At the HSE06 ΔSCF on r2SCAN+rVV10 geometries level, a surface Zn atom (bonded to 3 O, and to S of the adsorbate; 0.2 Å above the adsorbate-free surface's top heavy atom) beside reacted EtSH (split into C2H5S (on Zn) and H (on O)) on clean (10-10) surface of wurtzite ZnO (0.75 nm⁻² coverage) (remark: its lab check passed, but had no case like this; other products may be lower) shows a ΔBE(Zn 2p3/2) vs. the substrate peak of -0.16 eV.